{"formula": "a-In–Ga–Zn–O with cation ratio In:Ga:Zn = 5:1:3", "case": "O atom (neighbours Zn at 1.92 Å (which has 4 O), In at 2.03 Å (5 O), In at 2.07 Å (6 O)), quenched sample #6, defects: none, rearranged to lower energy, broadening: 1 eV, energy calibration: measured ZnO peak", "xc": "r2SCAN with half a core hole", "remark": "not checked against measurements; a learned potential made the glass", "maximum cross-section σ_max of the 1st of 4 O K-edge absorption peaks [Mb]": 1.00, "O K-edge absorption cross section at the 2nd of 4 peaks [Mb]": 0.77, "σ_peak (O K-edge XAS, peak 3 of 4) [Mb]": 0.73, "O K-edge XAS peak cross-section (peak 4 of 4) [Mb]": 0.49}
{"formula": "α-Bi2Se3", "case": "substitutional Pt on the Bi site", "xc": "DD-RSH-CAM", "nearest-neighbour Pt–Se distance, charge state +1 [Å]": 2.52, "magnitude of the Pt displacement from its lattice site for defect charge +1 [Å]": 0.34, "nearest-neighbour Pt–Se distance, charge state -1 [Å]": 2.48, "magnitude of the Pt displacement from its lattice site for defect charge -1 [Å]": 0.32}